DFT results

crystal, space group, method, ΔH_f [eV/atom]
ScZr3Pd4, I4/mmm, r²SCAN, -0.66